Calculated properties

[HSE06] monoclinic ZrO2 (space group P21/c), Mo on Zr's site (remark: less sure for a partly filled d or f shell; the host's gap may be too narrow): E(2+/+) - E_VBM = 2.11 eV, E_CBM - E(2+/+) = 3.17 eV, E(+/0) - E_VBM = 2.69 eV, E_CBM - E(+/0) = 2.60 eV
[a mean-field microkinetic model on r2SCAN+rVV10//rev-vdW-DF2 (worse than guessing on published processes)] thermal ALD of Mo5Si3 on Si-terminated Mo5Si3(110) from MoCl5, then SiH3N(CH3)2, doses: 10 Pa for 2 s then 100 Pa for 10 s, with 5 s purges (remark: this model missed its lab check; some by-products' volatility is assumed; saturation is unsure, as dense layers rebuild the surface; no growth of Mo5Si3, with solid C favoured; that may be false, as this functional puts deposition too far uphill): net growth per cycle (GPC) of Mo at 200 °C = 0.00 atoms/nm², net growth per cycle (GPC) of Si at 200 °C = 0.00 atoms/nm²
[RPBE//rev-vdW-DF2] reaction Ru(C6H6)* → Ru(cyclo[CCHCHCHCHCH])* + H* on Al/Ru-terminated RuAl(110) (remark: this method puts whole depositions too far uphill; an adsorbate's ring lies on the surface, and has nearly left its metal): ΔE_r (each adsorbed species calculated separately) = 0.25 eV
[HSE06+D3(BJ)//r2SCAN+rVV10] a 2-atom Fe cluster on Si(111), with one CH3 on each top Si atom, lowest form found, unreacted with the surface (remark: the same calculation in r2SCAN+rVV10 missed its lab check; an atom lies within the surface; the lowest form lies wholly beneath the top layer; the flat form isn't level): cohesive energy per atom of the adsorbed cluster, including its bonding to the surface, vs. free atoms (positive = bound) = 2.22 eV
[r2SCAN] O interstitial in 2:1:1 (In:Ga:Zn) amorphous In-Ga-Zn oxide, at a site where it rests at charge 0 as a peroxide ion, with O bonded to In at 2.25 Å, In at 2.34 Å, and O bonded to In at 2.23 Å, In at 2.29 Å, In at 2.30 Å (remark: a learned potential made the glass; not checked against measurements, and a related check on crystals missed; the RPA puts such levels lower in energy; one site in one model; includes a lasting rearrangement of the glass): E_CBM - E(0/2−) = 0.65 eV
[HSE06 on r2SCAN geometries] amorphous 5:1:6 indium-gallium-zinc oxide, Zn atom (bonded to 4 O; 3.30 Å from the defect) at an O vacancy (charge 0; the missing O was bonded to 2 In and 1 Ga; nearest metals In at 1.6 Å, Ga at 1.7 Å, In at 2.4 Å, Zn at 3.3 Å and In at 3.6 Å) (remark: such values missed their lab check; a learned potential made the glass; it may ionize in a larger cell): ⁶⁷Zn quadrupolar coupling constant C_Q = 31.7 MHz
[rev-vdW-DF2] clean wurtzite ZnO(10-10), ordered monolayer of the sulfonic acid C4H10O3S (R-SO3H → RSO3* + H*, R = butyl, H* on a surface anion), 2.39 molecules per nm², 2 per cell (remark: not checked against measurements): reaction energy per molecule relative to the uncoated surface and gas-phase molecules (negative = favorable) = -2.99 eV, reaction energy per unit area relative to the uncoated surface and gas-phase molecules (negative = favorable) = -7.1 eV/nm²
[r2SCAN on r2SCAN+rVV10 geometries] T-phase (P42/nmc) HfO2 (101) film with 8 layers of metal ions and vacuum on both sides, indexed on a 3.6 × 3.6 × 5.2 Å cell, with 4 H2O taken up on each face per 45 Å² cell (remark: not checked against measurements; it may have no barrier to the lower form; sensitive to the arrangement of H; only metastable): absolute vacuum-level difference between the two surfaces = 0.00 eV
[r2SCAN] interfacial N dangling bond backed by two Si and one Ga, with H added, in Si3N4 on the polar faces of GaN, 1.3 Å into the amorphous Si3N4 from interface 1, the Ga face, (0001), of GaN against Si3N4 (remark: one site in one model; the carrier is trapped on other atoms nearby; a lower structure may be missing; a form with H as a separate proton is probably lower; not checked against measurements): binding energy with respect to atomic H (positive = exothermic binding), q = 0 → 0 = 4.36 eV
[optB88-vdW//rev-vdW-DF2] the reaction HCHO* → HCO* + H* on Rh(111) precovered with 3.0 PF3 per nm², 1.01 nm² cell (remark: the same calculation in rev-vdW-DF2 missed its lab check on clean surfaces' barriers; any barrier to entering the layer is left out): E_TS − E(gas-phase reactant) = -0.93 eV
[PBEsol on rescaled r2SCAN geometries] tetragonal Nb4N3 (space group No. 139), oxygen trapped by the nitrogen vacancy, the lowest of the inequivalent N sites, O next to 6 Nb, including the vacancy's formation, O taken from O2 gas, removed N referred to the pure element (remark: not checked against measurements): heat of solution without zero-point correction = -1.25 eV, ZPE-corrected solution energy (ZPE from r2SCAN) = -1.22 eV
[optB88-vdW//rev-vdW-DF2] the reaction Al(C2H5)2(acac)* → Al(C2H5)(acac)* + C2H5* on Al/Cu-terminated θ-CuAl2(101), acac: acetylacetonate (remark: the same calculation in rev-vdW-DF2 missed its lab check; the saddle has no imaginary mode on a rigid slab; the surface itself rearranges; the barrier may be too low, as DFT didn't follow the whole path; the barrier may be far too high, as the path may not begin at the reactant's lowest pose): activation energy from the adsorbed reactant = 1.01 eV, E_TS − E(gas-phase reactant) = -0.38 eV
[r2SCAN] amorphous InZnO_x (In/Zn = 1/2), Zn atom (bonded to 4 O; 3.38 Å from the defect) at interstitial H (charge -1; as a hydroxyl; nearest metals Zn at 2.5 Å, Zn at 2.7 Å, In at 2.8 Å, Zn at 2.8 Å and In at 3.1 Å) (remark: such values missed their lab check; a learned potential made the glass; it may ionize in a larger cell; metals trap two of the electrons, and in HSE06 such forms are almost never as stable as charge +1; includes a lasting rearrangement of the glass): ⁶⁷Zn quadrupolar coupling constant C_Q = 27.8 MHz, quadrupolar asymmetry parameter η_Q = 0.53
[HISS] HZO (space group No. 7), oxygen divacancy, on the O site with 2 Hf + 2 Zr neighbours at a mean 2.19 Å and the O site with 2 Hf + 2 Zr neighbours at a mean 2.19 Å, net spin 1 μB at charge +1 and 0 μB at charge 0, in a metastable form at charge +1 (remark: this method missed its lab check): E(+/0) - E_VBM = 4.55 eV, E_CBM - E(+/0) = 1.94 eV
[r2SCAN] amorphous In-Ga-Zn oxide (In:Ga:Zn = 1:2:1), Ga atom (bonded to 5 O; 3.90 Å from the defect) at an O vacancy holding one H (charge +1; as H on metal; the missing O was bonded to 1 In and 2 Zn; nearest metals Zn at 1.9 Å, In at 1.9 Å, Zn at 1.9 Å, Ga at 3.5 Å and Ga at 3.7 Å) (remark: not checked against measurements; a learned potential made the glass; includes a lasting rearrangement of the glass; without the cell's charged background, about 0.2 eV higher per unit of positive charge; with the core hole its sign may differ): Ga 1s BE shift (initial state only) vs. mean Ga BE of the defect-free film = 0.05 eV, initial-state gallium 1s core-electron binding energy minus that of the same atom without the defect = 0.13 eV
[LAK on r2SCAN geometries] amorphous 1:1:2 indium-gallium-zinc oxide, O atom (bonded to 1 Ga and 3 Zn; 3.41 Å from the defect) at interstitial H (charge -1; as a hydroxyl; nearest metals Zn at 2.5 Å, Ga at 2.5 Å, Zn at 2.6 Å, Ga at 2.7 Å and Zn at 2.8 Å) (remark: such values missed their lab check; a learned potential made the glass; metals trap two of the electrons, and in HSE06 such forms are almost never as stable as charge +1; includes a lasting rearrangement of the glass): electric quadrupole coupling constant C_Q of the O-17 nucleus = 2.85 MHz
[HISS + transition-state theory with a kT/h prefactor] DB_As (back bonds to two Ga and one In) near the interface of Al2O3 with (110)-oriented In0.5Ga0.5As, 1.1 Å into the In0.5Ga0.5As from interface 2, the lower (110) face of In0.5Ga0.5As against Al2O3, total charge -1, reaction: As-H + H in a bond of the channel → bare As + H2 (remark: one path at one site in one model; the bonds that change differ from those named; the products have a lower arrangement; not checked against measurements): log10 k_r (s⁻¹, ZPE-corrected, T = 125 °C) = -7.5, log10 k_r (s⁻¹, ZPE-corrected, T = 400 °C) = 1.1
[LAK with a full core hole on r2SCAN geometries] amorphous In-Ga oxide (In:Ga = 3:1), O atom (neighbours In at 2.12 Å (which has 5 O), In at 2.22 Å (6 O), In at 2.26 Å (6 O), In at 2.26 Å (6 O); 2.33 Å from the defect) at an O vacancy (charge +2; the missing O was bonded to 2 In and 1 Ga; nearest metals Ga at 2.3 Å, In at 2.5 Å, In at 2.5 Å, Ga at 2.6 Å and In at 2.9 Å), 1 eV broadening, energy scale calibrated to ZnO's measured peak (remark: such values missed their lab check; a learned potential made the glass): O K-edge absorption onset at a cross section of 0.25 Mb = 531.67 eV, O K-edge absorption centroid position in the 528–548 eV window = 538.09 eV, energy of the 1st of 2 peaks in the oxygen K-edge X-ray absorption spectrum = 533.9 eV, O K-edge absorption peak energy (2nd of 2 peaks) = 539.0 eV
[ωB97M-V on a saddle from the learned potential OrbMol-v2] gas-phase ligand exchange Rh(Me-amd)(CO)2 + Al(CH3)3 → Rh(CH3)(CO)2 + Al(Me-amd)(CH3)2, Me-amd: N,N'-dimethylacetamidinate (remark: not checked against measurements; DFT didn't confirm this saddle): TS electronic energy relative to the isolated reactants (singlet surface, step 2 of 2) = -151.1 kJ/mol
[LAK on r2SCAN geometries] amorphous 1:4:1 indium-gallium-zinc oxide, O vacancy holding one H (charge 0; as H on metal; the missing O was bonded to 1 In, 1 Ga and 1 Zn; nearest metals In at 1.9 Å, Ga at 1.9 Å, Zn at 2.3 Å, Ga at 3.5 Å and Ga at 3.7 Å) (remark: not checked against measurements; a learned potential made the glass; it may ionize in a larger cell; this form is never the stable one in HSE06): RMS field spread σ_B of the whole In, Ga and H EPR hyperfine pattern about its center of gravity = 628.3 mT, second-moment width √M_2 of the full In, Ga and H ESR hyperfine envelope omitting the nucleus with the largest share of M_2 = 89.2 mT, spin delocalization (participation ratio, fraction of the ~170-atom cell) = 0.050
[PW6B95-D3(BJ)//ωB97X-D3(BJ)] the gas-phase ligand exchange B(CH2CH3)2(CH3) + Zn(C2H5)2 → B(CH2CH3)3 + Zn(C2H5)(CH3) (remark: not checked against measurements): H(TS) − ΣH(isolated starting reactants) at 298 K for step 1 of 2 on the singlet path = 12.1 kJ/mol
[HSE06] argutite (germanium dioxide), silver substituting for germanium, net spin 2 μB at charge -1 and 1 μB at charge -2 (remark: such energies were too low in their lab check): E_abs for electron photoemission to the conduction band from q = -2 (vertical) = 1.65 eV, vertical luminescence energy for valence-band hole capture, initial defect charge -2 = 2.12 eV
[B2GP-PLYP-D3(BJ)//ωB97X-D3(BJ)] the gas-phase dissociative ionization e⁻ + TeH(NHtBu) → TeH⁺ + NHtBu + 2 e⁻ (remark: not checked against measurements): thermochemical reaction threshold ΔE(0 K) = 10.93 eV
[ωB97X-D3(BJ)] gas-phase ScH2Cl···SiH4 adduct formed prior to ligand exchange to ScH3 and SiH3Cl, singlet: d(Si–Cl) for the bond formed by the reaction = 4.51 Å, Mayer bond order for the silicon–chlorine bond established in the course of the reaction = 0.00